{"formula": "CdSbO2F", "sg": "Pnma", "xc": "r2SCAN meta-GGA", "ρ [g/cm³]": 6.35, "signed distance to the hull of all other phases (positive above) [meV atom⁻¹]": 152, "E_coh [eV per atom]": 3.60}
{"formula": "Sc3CoNi2Sb3", "sg": "Imm2", "xc": "r2SCAN meta-GGA", "ρ [g/cm³]": 6.68, "E_coh [eV per atom]": 4.62, "D(EF) [per eV per atom]": 0.55}
{"formula": "CuFeF6", "sg": "P21/c", "xc": "r2SCAN meta-GGA", "ρ [g/cm³]": 3.92, "signed distance to the hull of all other phases (positive above) [meV atom⁻¹]": -18, "E_coh [eV per atom]": 3.89}
{"formula": "MnCm2O4", "sg": "I4/mmm", "xc": "r2SCAN+U", "ρ [g/cm³]": 10.40, "signed distance to the hull of all other phases (positive above) [meV atom⁻¹]": 99}